DFT results

- Sc2Pt4AlSi(010) surface (Amm2), 5.3 Å thin film: PET-OMat-S (machine-learned potential) surface energy 1.67 J/m²
- YSc2Al (P4mm), (110) surface, 11.7 Å film: WC (remark: doubtful: it includes the strain energy of another functional's geometry) surface energy 1.17 J/m²
- CoGeTe(001) surface (Pbca), 11.0 Å thin film: r²SCAN+rVV10 surface energy 1.00 J/m²
- anticotunnite Li2S(010) surface, 9.4 Å thin film: HSE06 surface energy 0.57 J/m²
- Y5Zn (P4/mmm), (110) surface, 7.5 Å film: PBEsol surface energy 1.08 J/m²
- Rb2CuTaSe4(010) surface (Fddd), 10.4 Å thin film: PET-OMat-S+D3(BJ) (machine-learned potential) surface energy 0.38 J/m²
- BaRh2Sb(11-20) surface (R-3m), 4.5 Å thin film: r²SCAN surface energy 1.03 J/m²
- Co2Ag(10-10) surface (P-3m1), 4.5 Å thin film: PBEsol surface energy 1.66 J/m²